compound	space group	case	method	result	lab value
CaNiGa2 intermetallic	Cmcm	-	r2SCAN	shear elastic modulus 39 GPa; E-modulus 97 GPa	-
Rb2AgAs (rubidium silver arsenide)	Cmcm	-	HSE06	calculated band gap 1.70 eV	-
Ca2Al3Si (calcium aluminum silicide)	R-3m	(0001)-oriented surface	r2SCAN	surface energy σ 0.89 J/m^2	-
rhombohedral CuScO2	-	(01-12)-oriented surface	r2SCAN	ionization energy 4.75 eV	-
LiBeAs (lithium beryllium arsenide)	P4/nmm	-	r²SCAN+rVV10	density 3.52 g/cm^3; decomposition energy (negative if stable) -113 meV per atom; cohesive energy (E_coh) 3.43 eV atom⁻¹	density = 3.41 g/cm³ (ZrSiS type, single crystal)
ordered Hf0.5Ti0.5N	R-3m	-	isotropic Eliashberg theory in r²SCAN	Tc (iso. Eliashberg, r2SCAN) 10.5 K	-
Rb3AuSn4 intermetallic	Pmmn	-	HSE06	calculated direct band gap 1.21 eV; bandgap calculated with spin–orbit coupling (SOC) 0.95 eV	-
CaVO2 (calcium vanadium oxide)	R-3m	gap: HSE06, wavelength: 589, thickness: 500	r²SCAN+U with independent particles and HSE06's gap	linear absorption coefficient at a wavelength of 589 nm 0.00 per μm; photovoltaic efficiency limit for an absorber thickness of 500 nm 1.5 %; ε∞ (IPA) 4.52; νd 17.6	-
Sc3Ni4Ge4 (scandium nickel germanide)	Immm	-	r2SCAN	heat of formation -0.77 eV atom⁻¹	-
Sr(SH)I	P2_1/m	-	r²SCAN+rVV10	K0 26 GPa	-
Sc3MgCo2	R-3m	-	r2SCAN	K0 74 GPa	-
V3Zn	Pm-3n	-	r2SCAN	shear elastic modulus 64 GPa; E-modulus 166 GPa	-
Fe14GaGe (iron gallium germanide)	Cmmm	-	r2SCAN	maximum magnetic moment on an individual atom 2.85 μB; magnetic polarization J 2.21 T; absolute value of the spin polarization at EF 32 %; ferromagnetic stabilization energy relative to the lowest competing magnetic order 49 meV per magnetic atom	-
Bi8Se3 (bismuth selenide)	R-3m	-	HSE06+D3	bulk modulus calculated with the HSE06 hybrid functional 51 GPa; modulus of rigidity from HSE06 32 GPa; Young's modulus calculated with HSE06 80 GPa; B/G 1.57; minimum shear modulus 18.3 GPa	-
Sr2Cu2CoO2Se2	I4/mmm	-	r2SCAN	K0 84 GPa	-
Ti2Ge	I4/mcm	(111) surface	r2SCAN	vacuum work function 3.98 eV	-